C2GePb in No. 187 by LDA => softest optical mode frequency at q = 0 (negative if unstable) -268.7 cm^-1
Co2Rh in No. 12, uniaxial [010] strain of -3%, laterally clamped by GGA-PBEsol => computed band gap 0.00 eV